DFT results

MnGa2O4 (space group Fd-3m), temperature: 300, grain: 50, mass of: Ga, mass: 114.8 | Boltzmann equation in PET-OMat, on a structure that the potential relaxed and DFT didn't, with Ga's mass set to 114.8 | share of the lattice thermal conductivity that is tunnelling between modes at 300 K by the Boltzmann equation in a learned potential, with one element's mass changed: 5.19 % | share of the heat-carrying phonons' scattering that is by four-phonon collisions at 300 K by the Boltzmann equation in a learned potential, with one element's mass changed: 3.8 % | free path beyond which half of the heat is carried at 300 K by the Boltzmann equation in a learned potential, with one element's mass changed: 100.5 nm | lattice thermal conductivity along a at 300 K by the Boltzmann equation in a learned potential, with one element's mass changed: 11.32 W/(m K) | lattice thermal conductivity along b at 300 K by the Boltzmann equation in a learned potential, with one element's mass changed: 11.32 W/(m K) | lattice thermal conductivity along c at 300 K by the Boltzmann equation in a learned potential, with one element's mass changed: 11.32 W/(m K)
TiAl2Sr2GeB2O12 (space group P-3), temperature: 300, mass of: Ti, mass: 178.5 | Boltzmann equation in PET-MAD, on a structure that the potential relaxed and DFT didn't, with Ti's mass set to 178.5 | share of the lattice thermal conductivity that is tunnelling between modes at 300 K by the Boltzmann equation in a learned potential, with one element's mass changed: 11.39 % | share of the heat-carrying phonons' scattering that is by four-phonon collisions at 300 K by the Boltzmann equation in a learned potential, with one element's mass changed: 7.7 % | free path beyond which half of the heat is carried at 300 K by the Boltzmann equation in a learned potential, with one element's mass changed: 10.5 nm | lattice thermal conductivity along a at 300 K by the Boltzmann equation in a learned potential, with one element's mass changed: 5.24 W/(m K) | lattice thermal conductivity along b at 300 K by the Boltzmann equation in a learned potential, with one element's mass changed: 5.24 W/(m K) | lattice thermal conductivity along c at 300 K by the Boltzmann equation in a learned potential, with one element's mass changed: 1.68 W/(m K)
TiPt3O8 (space group Pmc21), temperature: 300, grain: 50, mass of: Ti, mass: 195.0 | Boltzmann equation in PET-MAD, on a structure that the potential relaxed and DFT didn't, with Ti's mass set to 195 | share of the lattice thermal conductivity that is tunnelling between modes at 300 K by the Boltzmann equation in a learned potential, with one element's mass changed: 0.66 % | share of the heat-carrying phonons' scattering that is by four-phonon collisions at 300 K by the Boltzmann equation in a learned potential, with one element's mass changed: 3.9 % | free path beyond which half of the heat is carried at 300 K by the Boltzmann equation in a learned potential, with one element's mass changed: 145.7 nm | lattice thermal conductivity along a at 300 K by the Boltzmann equation in a learned potential, with one element's mass changed: 34.85 W/(m K) | lattice thermal conductivity along b at 300 K by the Boltzmann equation in a learned potential, with one element's mass changed: 13.38 W/(m K) | lattice thermal conductivity along c at 300 K by the Boltzmann equation in a learned potential, with one element's mass changed: 23.33 W/(m K)
Cu2Na4O3 (space group Cmcm), temperature: 300, mass of: Na, mass: 39.1 | Boltzmann equation in PET-MAD, on a structure that the potential relaxed and DFT didn't, with Na's mass set to 39.1 | share of the lattice thermal conductivity that is tunnelling between modes at 300 K by the Boltzmann equation in a learned potential, with one element's mass changed: 11.32 % | share of the heat-carrying phonons' scattering that is by four-phonon collisions at 300 K by the Boltzmann equation in a learned potential, with one element's mass changed: 9.2 % | free path beyond which half of the heat is carried at 300 K by the Boltzmann equation in a learned potential, with one element's mass changed: 19.3 nm | lattice thermal conductivity along a at 300 K by the Boltzmann equation in a learned potential, with one element's mass changed: 3.49 W/(m K) | lattice thermal conductivity along b at 300 K by the Boltzmann equation in a learned potential, with one element's mass changed: 3.91 W/(m K) | lattice thermal conductivity along c at 300 K by the Boltzmann equation in a learned potential, with one element's mass changed: 3.03 W/(m K)
LiScSn (space group F-43m), temperature: 300, mass of: Sn, mass: 72.6 | Boltzmann equation in PET-MAD, on a structure that the potential relaxed and DFT didn't, with Sn's mass set to 72.6 | share of the lattice thermal conductivity that is tunnelling between modes at 300 K by the Boltzmann equation in a learned potential, with one element's mass changed: 0.29 % | share of the heat-carrying phonons' scattering that is by four-phonon collisions at 300 K by the Boltzmann equation in a learned potential, with one element's mass changed: 17.5 % | free path beyond which half of the heat is carried at 300 K by the Boltzmann equation in a learned potential, with one element's mass changed: 469.3 nm | lattice thermal conductivity along a at 300 K by the Boltzmann equation in a learned potential, with one element's mass changed: 19.13 W/(m K) | lattice thermal conductivity along b at 300 K by the Boltzmann equation in a learned potential, with one element's mass changed: 19.13 W/(m K) | lattice thermal conductivity along c at 300 K by the Boltzmann equation in a learned potential, with one element's mass changed: 19.13 W/(m K)
AlSbO4 (space group I41md), temperature: 300, mass of: Sb, mass: 180.9 | Boltzmann equation in PET-MAD, on a structure that the potential relaxed and DFT didn't, with Sb's mass set to 180.9 | share of the lattice thermal conductivity that is tunnelling between modes at 300 K by the Boltzmann equation in a learned potential, with one element's mass changed: 1.86 % | share of the heat-carrying phonons' scattering that is by four-phonon collisions at 300 K by the Boltzmann equation in a learned potential, with one element's mass changed: 2.1 % | free path beyond which half of the heat is carried at 300 K by the Boltzmann equation in a learned potential, with one element's mass changed: 85.8 nm | lattice thermal conductivity along a at 300 K by the Boltzmann equation in a learned potential, with one element's mass changed: 21.97 W/(m K) | lattice thermal conductivity along b at 300 K by the Boltzmann equation in a learned potential, with one element's mass changed: 21.97 W/(m K) | lattice thermal conductivity along c at 300 K by the Boltzmann equation in a learned potential, with one element's mass changed: 30.32 W/(m K)
SnMg2As2Se (space group I-4m2), temperature: 300, mass of: Mg, mass: 65.4 | Boltzmann equation in PET-MAD, on a structure that the potential relaxed and DFT didn't, with Mg's mass set to 65.4 | share of the lattice thermal conductivity that is tunnelling between modes at 300 K by the Boltzmann equation in a learned potential, with one element's mass changed: 0.83 % | share of the heat-carrying phonons' scattering that is by four-phonon collisions at 300 K by the Boltzmann equation in a learned potential, with one element's mass changed: 12.2 % | free path beyond which half of the heat is carried at 300 K by the Boltzmann equation in a learned potential, with one element's mass changed: 105.8 nm | lattice thermal conductivity along a at 300 K by the Boltzmann equation in a learned potential, with one element's mass changed: 15.43 W/(m K) | lattice thermal conductivity along b at 300 K by the Boltzmann equation in a learned potential, with one element's mass changed: 15.43 W/(m K) | lattice thermal conductivity along c at 300 K by the Boltzmann equation in a learned potential, with one element's mass changed: 9.96 W/(m K)
MgTiSb2O8 (space group Cmm2), temperature: 300, grain: 20, mass of: Ti, mass: 121.8 | Boltzmann equation in PET-MAD, on a structure that the potential relaxed and DFT didn't, with Ti's mass set to 121.8 | share of the lattice thermal conductivity that is tunnelling between modes at 300 K by the Boltzmann equation in a learned potential, with one element's mass changed: 1.59 % | share of the heat-carrying phonons' scattering that is by four-phonon collisions at 300 K by the Boltzmann equation in a learned potential, with one element's mass changed: 3.5 % | free path beyond which half of the heat is carried at 300 K by the Boltzmann equation in a learned potential, with one element's mass changed: 64.2 nm | lattice thermal conductivity along a at 300 K by the Boltzmann equation in a learned potential, with one element's mass changed: 13.71 W/(m K) | lattice thermal conductivity along b at 300 K by the Boltzmann equation in a learned potential, with one element's mass changed: 18.74 W/(m K) | lattice thermal conductivity along c at 300 K by the Boltzmann equation in a learned potential, with one element's mass changed: 19.86 W/(m K)